wet-etch reaction in which aqueous HF2⁻ breaks the Si-Si bond of silicon modeled as a Si(SiH3)F2-SiH3 cluster, no additional explicit waters, 1 M etchant, associative pathway
functional: PBE0-D3(BJ)/SMD//B3LYP-D4
remark: this method missed its lab check; the change with temperature is unreliable; with so few waters the barrier may be far off
decadic logarithm of the Eyring–Polanyi rate per bond in s⁻¹ at 80 °C with etchant at 1 mol dm⁻³: 4.2

aqueous-phase oxidation of the Ge-H bond in the GeH2(GeH3)-H cluster model of Ge by the ClO⁻ anion, 3 extra explicit waters, c(etchant) = 1 mol/L, oxidation in one step
functional: ωB97M-V/C-PCM//B3LYP-D4
remark: this method missed its lab check; the change with temperature is unreliable; B3LYP-D4 and ωB97M-V disagree, so the saddle may be misplaced; only the oxidant's O transfer was searched, and its Cl transfer may be much faster; ωB97M-V's barriers for Ge and SiGe are far above those from measured etch rates
decadic logarithm of the Eyring–Polanyi rate per bond in s⁻¹ at 80 °C with etchant at 1 mol dm⁻³: -9.5

oxidation in water of the germanium–hydrogen bond of GeH(GeH3)(OH)-H, a cluster representing germanium, by H2O2, stepwise oxidation mechanism, 3 additional explicit waters, etchant concentration 1 mol/L
functional: LC-ωPBE-D3(BJ)/SMD//B3LYP-D4
remark: this method missed its lab check; the change with temperature is unreliable; ωB97M-V's barriers for Ge and SiGe are far above those from measured etch rates
decadic logarithm of the Eyring–Polanyi rate per bond in s⁻¹ at 80 °C with etchant at 1 mol dm⁻³: -14.6

cleavage of the Sn–O bond by aqueous F⁻ in the Sn(OH)3-OSn(OH)3 cluster model of SnO2, 4 additional explicit waters, etchant concentration 1 mol/L, via initial coordination of the entering group to the metal
functional: LC-ωPBE-D3(BJ)/SMD//B3LYP-D4
remark: this method missed its lab check; the change with temperature is unreliable; the metal has fewer neighbors than in many solids, so may react far more easily than its film; the metal may hold too few waters; ωB97M-V's barriers on metals are below measured ones; forms with a further bridge, which can be much lower, were left out
decadic logarithm of the Eyring–Polanyi rate per bond in s⁻¹ at 80 °C with etchant at 1 mol dm⁻³: 4.5

Si-H bond cleavage in SiH3-H by HF in the presence of H3O⁺ in water, explicit solvation by 3 extra waters, 1 molar etchant in preassociated form, direct channel, not via an adduct
functional: r²SCAN-D4/SMD//B3LYP-D4
remark: this method missed its lab check; the change with temperature is unreliable
log10(k_Eyring/s⁻¹) per bond at 80 °C with 1 mol/L pre-associated etchant: -1.0

reaction of Si(OH)2F–OSiH3 (model compound for SiO2) with H3PO4 and the H3O⁺ ion that cleaves the Si–O linkage in water, with 3 extra water molecules treated explicitly, 1 mol L⁻¹ preassembled etchant, via an associative pathway
functional: r²SCAN-D4/SMD//B3LYP-D4
remark: this method missed its lab check; the change with temperature is unreliable
log10(k_Eyring/s⁻¹) per bond at 80 °C with 1 mol/L pre-associated etchant: 1.2
log10(k_Eyring/s⁻¹) per bond at 160 °C with 1 mol/L pre-associated etchant: 1.2

H3O⁺-assisted hydrolysis of the Zr–N bond of ZrF3-NHZr(OH)3 (a model cluster for the oxidized zirconium nitride surface) in water, with 3 extra water molecules treated explicitly, 1 mol L⁻¹ etchant, via hydrolysis
functional: ωB97M-V/C-PCM//B3LYP-D4
remark: this method missed its lab check; the change with temperature is unreliable; the metal has fewer neighbors than in many solids, so may react far more easily than its film; the metal may hold too few waters; ωB97M-V's barriers on metals are below measured ones; forms with a further bridge, which can be much lower, were left out
decadic logarithm of the Eyring–Polanyi rate per bond in s⁻¹ at 80 °C with etchant at 1 mol dm⁻³: 1.6
decadic logarithm of the Eyring–Polanyi rate per bond in s⁻¹ at 160 °C with etchant at 1 mol dm⁻³: 3.7

the aqueous cleavage of the Ge-O bond of Ge(OH)-OGeOH (a cluster model of GeO) by H2O2 (keeping its O-O bond), 3 further explicit waters, etchant at 1 mol/L, associative path
functional: r²SCAN-D4/SMD//B3LYP-D4
remark: this method missed its lab check; the change with temperature is unreliable
decadic logarithm of the Eyring–Polanyi rate per bond in s⁻¹ at 80 °C with etchant at 1 mol dm⁻³: 7.4

NH3-assisted hydrolysis of the Si–H bond in SiF3-H in aqueous solution, plus 3 explicit H2O, etchant conc. 1 M, proceeding associatively
functional: r²SCAN-D4/SMD//B3LYP-D4
remark: this method missed its lab check; the change with temperature is unreliable
decadic logarithm of the Eyring–Polanyi rate per bond in s⁻¹ at 80 °C with etchant at 1 mol dm⁻³: 2.2

cleavage of the Si–Ge bond by aqueous F⁻ in the SiH2(OH)-Ge(SiH3)3 cluster model of SiGe, plus 3 explicit H2O, etchant conc. 1 M, proceeding associatively
functional: LC-ωPBE-D3(BJ)/SMD//B3LYP-D4
remark: this method missed its lab check; the change with temperature is unreliable; ωB97M-V's barriers for Ge and SiGe are far above those from measured etch rates
decadic logarithm of the Eyring–Polanyi rate per bond in s⁻¹ at 80 °C with etchant at 1 mol dm⁻³: 4.9

reaction of Al(NH2)2(NH3)–NHAl(NH2)2(NH3) (model compound for AlN) with HF and the H3O⁺ ion that cleaves the Al–N linkage in water, 3 more waters included explicitly, 1 mol dm⁻³ etchant with its components already associated, metal first takes up the new ligand
functional: PBE0-D3(BJ)/SMD//B3LYP-D4
remark: this method missed its lab check; the change with temperature is unreliable; the metal has fewer neighbors than in many solids, so may react far more easily than its film; the metal may hold too few waters; ωB97M-V's barriers on metals are below measured ones; forms with a further bridge, which can be much lower, were left out
log10(k_Eyring/s⁻¹) per bond at 80 °C with 1 mol/L pre-associated etchant: 2.4

reaction of Ga(OH)2(H2O)–NHGa(OH)2(H2O) (model compound for GaN) with HF and the H3O⁺ ion that cleaves the Ga–N linkage in water, 3 more waters included explicitly, 1 mol dm⁻³ etchant with its components already associated, metal first takes up the new ligand
functional: ωB97M-V/C-PCM//B3LYP-D4
remark: this method missed its lab check; the change with temperature is unreliable; rough, as its top isn't a saddle; the metal has fewer neighbors than in many solids, so may react far more easily than its film; the metal may hold too few waters; ωB97M-V's barriers on metals are below measured ones; forms with a further bridge, which can be much lower, were left out
log10(k_Eyring/s⁻¹) per bond at 80 °C with 1 mol/L pre-associated etchant: 3.6